Calculated properties

ordered Ta0.5Nb0.5N (space group P-6m2) (+2% biaxial strain in the (11-20) plane) was studied in PET-MAD-S 1.6 (machine-learned potential), where its lowest optical phonon at the zone centre (negative if imaginary) equals 142.3 cm⁻¹.
Within r2SCAN+D3(BJ), ordered In0.75Ga0.25Te (space group P3m1) is found to have a lowest optical phonon at the zone centre (negative if imaginary) of 16.58 cm⁻¹.